| Formula | Space group | Functional | Polycrystalline longitudinal elastic wave velocity vl [km/s] | S-wave velocity of the polycrystalline material [km/s] | θD^el [K] |
|---|---|---|---|---|---|
| InY3N | Pm-3m, no. 221 | SevenNet-l3i5 (machine-learned potential) | 4.824 | 2.669 | 313.5 |